First-principles data

compound	system	method	remark	result
amorphous InGaZnO4 of low density (5.24 g/cm³)	O atom (bonded to 1 In and 2 Ga; 2.78 Å from the defect) at an O vacancy holding two H (charge +2; as one H on metal and a hydroxyl; the missing O was bonded to 2 Ga and 1 Zn; nearest metals Ga at 1.8 Å, Zn at 2.0 Å, Ga at 2.7 Å, Zn at 3.1 Å and Zn at 3.6 Å)	LAK on r2SCAN geometries	such values missed their lab check; a learned potential made the glass	quadrupole coupling C_Q of ¹⁷O 4.65 MHz
amorphous In-Ga-Zn oxide (In:Ga:Zn = 4:1:1)	O atom (bonded to 4 In at 2.13 to 2.29 Å) (the lower in coupling of 2 such), defect-free, quenched sample 4	HSE06 on r2SCAN geometries	such values missed their lab check; a learned potential made the glass	quadrupole coupling C_Q of ¹⁷O -2.27 MHz
amorphous mixed oxide of indium, gallium and zinc in the atomic proportions 2:2:1	O atom (bonded to 3 In; 2.97 Å from the defect) at interstitial H (charge -1; as a hydroxyl; nearest metals Zn at 2.5 Å, In at 2.7 Å, In at 2.8 Å, Ga at 2.9 Å and Zn at 2.9 Å)	r²SCAN	such values missed their lab check; a learned potential made the glass; it may ionize in a larger cell; metals trap two of the electrons, and in HSE06 such forms are almost never as stable as charge +1; includes a lasting rearrangement of the glass	quadrupole coupling C_Q of ¹⁷O 5.99 MHz; field-gradient asymmetry η 0.43
amorphous oxide of In and Ga in the atomic ratio 1:5	O atom (bonded to 3 Ga; 3.86 Å from the defect) at an O vacancy holding one H (charge +1; as H on metal; the missing O was bonded to 3 Ga; nearest metals Ga at 1.8 Å, Ga at 2.2 Å, Ga at 2.3 Å, Ga at 2.8 Å and Ga at 3.4 Å)	LAK on r2SCAN geometries	such values missed their lab check; a learned potential made the glass	quadrupole coupling C_Q of ¹⁷O 3.38 MHz
amorphous mixed oxide of indium, gallium and zinc in the atomic proportions 5:1:3	O atom (bonded to 2 Ga and 2 Zn; 3.23 Å from the defect) at interstitial H (charge +1; as a hydroxyl; nearest metals Ga at 2.4 Å, Zn at 2.5 Å, Zn at 2.6 Å, Zn at 3.1 Å and Ga at 3.2 Å)	r²SCAN	such values missed their lab check; a learned potential made the glass; includes a lasting rearrangement of the glass	quadrupole coupling C_Q of ¹⁷O 3.39 MHz; field-gradient asymmetry η 0.85
amorphous In-Ga-Zn oxide (In:Ga:Zn = 2:1:1)	O atom (bonded to 2 In, 1 Ga and 1 Zn at 1.84 to 2.21 Å), defect-free, quenched sample 4	HSE06 on r2SCAN geometries	such values missed their lab check; a learned potential made the glass	quadrupole coupling C_Q of ¹⁷O -2.71 MHz
amorphous oxide of In and Ga in the atomic ratio 1:1	O atom (bonded to 2 In and 2 Ga; 3.32 Å from the defect) at interstitial H (charge +1; as a hydroxyl; nearest metals Ga at 2.4 Å, In at 2.7 Å, In at 2.8 Å, Ga at 3.1 Å and Ga at 3.3 Å)	HSE06 on r2SCAN geometries	such values missed their lab check; a learned potential made the glass	quadrupole coupling C_Q of ¹⁷O -3.44 MHz
amorphous In-Ga-Zn oxide (In:Ga:Zn = 5:1:6)	O atom (bonded to 1 In and 3 Zn; 3.89 Å from the defect) at an O vacancy (charge +2; the missing O was bonded to 2 In and 2 Zn; nearest metals In at 2.5 Å, Zn at 2.6 Å, Zn at 2.6 Å, Zn at 2.6 Å and In at 2.7 Å)	HSE06 on r2SCAN geometries	such values missed their lab check; a learned potential made the glass	quadrupole coupling C_Q of ¹⁷O 2.70 MHz
amorphous mixed oxide of indium, gallium and zinc in the atomic proportions 1:3:2	O atom (bonded to 1 In, 1 Ga and 1 Zn; 2.78 Å from the defect) at an O vacancy holding two H (charge 0; as two H on metals; the missing O was bonded to 2 Ga and 1 Zn; nearest metals Ga at 1.9 Å, Ga at 2.0 Å, Zn at 2.2 Å, Ga at 3.1 Å and Ga at 3.2 Å)	r²SCAN	such values missed their lab check; a learned potential made the glass	quadrupole coupling C_Q of ¹⁷O 4.67 MHz; field-gradient asymmetry η 0.75
amorphous oxide of In and Zn in the atomic ratio 1:5	O atom (bonded to 1 In and 3 Zn at 1.91 to 2.16 Å), pristine, quenched model 2	LAK on r2SCAN geometries	such values missed their lab check; a learned potential made the glass	quadrupole coupling C_Q of ¹⁷O -1.55 MHz
amorphous mixed oxide of indium, gallium and zinc in the atomic proportions 10:1:1	O atom (bonded to 3 In and 1 Zn; 3.59 Å from the defect) at interstitial H (charge +1; as a hydroxyl; nearest metals In at 2.5 Å, In at 2.6 Å, Zn at 2.8 Å, In at 3.1 Å and Ga at 3.3 Å)	r²SCAN	such values missed their lab check; a learned potential made the glass	quadrupole coupling C_Q of ¹⁷O 2.90 MHz; field-gradient asymmetry η 0.48
amorphous In-Ga-Zn oxide (In:Ga:Zn = 2:3:1)	O atom (bonded to 3 Ga; 3.04 Å from the defect) at an O vacancy (charge 0; the missing O was bonded to 1 In and 2 Ga; nearest metals Ga at 1.5 Å, Ga at 1.5 Å, In at 2.3 Å, Ga at 2.7 Å and Ga at 3.5 Å)	r²SCAN	such values missed their lab check; a learned potential made the glass	quadrupole coupling C_Q of ¹⁷O 4.32 MHz; field-gradient asymmetry η 0.88
amorphous Ga2O3	O atom (bonded to 3 Ga; 2.91 Å from the defect) at interstitial H (charge +1; as a hydroxyl; nearest metals Ga at 2.5 Å, Ga at 2.7 Å, Ga at 2.8 Å, Ga at 2.8 Å and Ga at 2.8 Å)	HSE06 on r2SCAN geometries	such values missed their lab check; a learned potential made the glass	quadrupole coupling C_Q of ¹⁷O 5.17 MHz
amorphous mixed oxide of indium, gallium and zinc in the atomic proportions 1:1:4	O atom (bonded to 1 In and 3 Zn at 1.92 to 2.19 Å), pristine, quenched model 4	r²SCAN	such values missed their lab check; a learned potential made the glass	quadrupole coupling C_Q of ¹⁷O -2.31 MHz; field-gradient asymmetry η 0.45
amorphous oxide of Ga and Zn in the atomic ratio 1:5	O atom (bonded to 4 Zn at 2.00 to 2.07 Å), pristine, quenched model 1	HSE06 on r2SCAN geometries	such values missed their lab check; a learned potential made the glass	quadrupole coupling C_Q of ¹⁷O -4.01 MHz
amorphous In₂O₃	O atom (bonded to 4 In at 2.14 to 2.23 Å) (the lower in coupling of 2 such), pristine, quenched model 3	LAK on r2SCAN geometries	such values missed their lab check; a learned potential made the glass	quadrupole coupling C_Q of ¹⁷O -1.62 MHz
amorphous In-Ga-Zn oxide (In:Ga:Zn = 3:1:2)	O atom (bonded to 1 In, 1 Ga and 1 Zn; 3.12 Å from the defect) at interstitial H (charge +1; as a hydroxyl; nearest metals Zn at 2.5 Å, In at 2.5 Å, Zn at 2.7 Å, In at 2.8 Å and Ga at 3.5 Å)	LAK on r2SCAN geometries	such values missed their lab check; a learned potential made the glass; includes a lasting rearrangement of the glass; the sign means little, as η is near 1	quadrupole coupling C_Q of ¹⁷O -3.91 MHz
amorphous mixed oxide of indium, gallium and zinc in the atomic proportions 3:2:1	O atom (bonded to 1 In and 2 Ga at 1.84 to 2.13 Å), pristine, quenched model 2	r²SCAN	such values missed their lab check; a learned potential made the glass	quadrupole coupling C_Q of ¹⁷O -4.62 MHz; field-gradient asymmetry η 0.85
amorphous oxide of Ga and Zn in the atomic ratio 1:1	O atom (bonded to 1 Ga and 3 Zn at 1.84 to 2.12 Å), pristine, quenched model 2	r2SCAN with semicore states	such values missed their lab check; a learned potential made the glass	quadrupole coupling C_Q of ¹⁷O -3.81 MHz
amorphous oxide of In and Zn in the atomic ratio 5:1	O atom (bonded to 4 In; 3.98 Å from the defect) at an O vacancy (charge 0; the missing O was bonded to 3 In; nearest metals In at 1.9 Å, In at 2.5 Å, In at 2.5 Å, In at 3.1 Å and In at 3.3 Å)	HSE06 on r2SCAN geometries	such values missed their lab check; a learned potential made the glass; it may ionize in a larger cell	quadrupole coupling C_Q of ¹⁷O -1.65 MHz
amorphous oxide of In and Ga in the atomic ratio 3:1	O atom (bonded to 2 In and 1 Ga; 2.99 Å from the defect) at interstitial H (charge -1; as H on metal; nearest metals In at 1.9 Å, In at 2.0 Å, Ga at 2.8 Å, Ga at 3.2 Å and In at 3.4 Å)	HSE06 on r2SCAN geometries	such values missed their lab check; a learned potential made the glass; usually not the lowest form at this charge	quadrupole coupling C_Q of ¹⁷O 5.88 MHz
amorphous mixed oxide of indium, gallium and zinc in the atomic proportions 1:1:2	O atom (bonded to 2 In and 1 Ga; 3.55 Å from the defect) at interstitial H (charge -1; as H on metal; nearest metals Zn at 1.6 Å, Zn at 1.9 Å, Zn at 2.6 Å, Ga at 2.8 Å and Zn at 3.2 Å)	HSE06 on r2SCAN geometries	such values missed their lab check; a learned potential made the glass; usually not the lowest form at this charge	quadrupole coupling C_Q of ¹⁷O 6.04 MHz
amorphous mixed oxide of indium, gallium and zinc in the atomic proportions 2:1:2	O atom (bonded to 2 In and 2 Zn at 1.98 to 2.23 Å), pristine, quenched model 2	r2SCAN with semicore states	such values missed their lab check; a learned potential made the glass	quadrupole coupling C_Q of ¹⁷O -1.90 MHz